Simulation summary

Q: What does DFT-HSE06 give for CsCuF6 (space group R-3m)?
A: The computed band gap is 2.91 eV.

Task: estimate the r2SCAN+U result for AgCoF6 (space group P-1).
Answer: density 4.54 g/cm³ and energy above competing phases 15 meV/atom

Q: What does DFT-HSE06 give for mercuric fluoride (space group I-4m2)?
A: The computed band gap is 1.18 eV.

Q: What does r2SCAN+rVV10 give for K3Hg2Bi3 (space group Cmcm)?
A: The density is 7.00 g/cm³, the cohesive energy is 1.88 eV/atom and the states at Fermi level is 0.032 per eV per atom.